With r2SCAN+D3, we obtain for Ge–Si–Se glass (19 at.% Ge, 15 at.% Si and 66 at.% Se) (remark: a learned potential made the glass) an energy of formation (E_form) of -0.277 eV atom⁻¹. With r2SCAN+rVV10, we obtain for amorphous C78B9Si8N5 at 3.133 g/cm³ (remark: a learned potential made the glass) a Young's modulus of 556.926 GPa, a mean coordination of 3.803, an average distance between bonded atoms of 1.601 Å, a formation energy relative to the pure elements of 0.466 eV atom⁻¹ and a hydrostatic pressure P of 11.364 GPa. With r2SCAN with HSE06's shift, we obtain for amorphous Hf58Zr42 oxynitride with 35% N (remark: a learned potential made the glass) a theoretical Eg (Tauc) of 3.320 eV and an optical constant n at 633 nm of 2.425. Calculations on amorphous Al35Hf24Si24Zr17 oxynitride with 9% N with r²SCAN (remark: a learned potential made the glass) yield a low-frequency dielectric constant of 13.030.